Computed values

formula, symmetry, case, functional, theoretical energy band gap [eV], measured
Al2AsBi, P-4m2, -, B3LYP, 1.05, -
La₂YAl₃O₉, Cmmm, under 12 GPa, PBE0@PBE, 5.78, -
A-type La₂O₃, -, -, GW (G0W0@PBE), 5.38, "band gap = 6.0 eV (indirect, approximate)"
PbSi5C4Ge2, Pmm2, -, GGA-PBEsol, 0.00, -
CdMgSSe, Pmm2, -, GW (G0W0@PBE), 2.74, -
B1 KF, -, "(111) biaxial strain, ε_∥ = +3.6%, ε_⊥ = 0", PBE+D3(BJ), 5.81, "unstrained KF (rocksalt, Fm-3m): band gap = 10.7 eV"
SiO₂, Fd3̄m, -, HSE06@PBE, 7.21, SiO2 (phase not stated): band gap = 9.0 eV (300 K)
CaCdMn2Bi4, Pmm2, -, LDA, 0.00, -
AgCuCl₂, P3m1, "(0001) biaxial strain, ε_∥ = +2.4%, ε_⊥ = 0", PBE0, 2.77, -
rock salt LaN, -, -, HSEsol, 0.73, -
α-ZnSO₄, -, "uniaxially strained by +1.6% along [010], zero transverse strain", HSE06@PBE, 6.08, -
BaSrNBr, R3m, "uniaxially strained by +2.4% along [0001], zero transverse strain", GGA-PBEsol, 1.58, -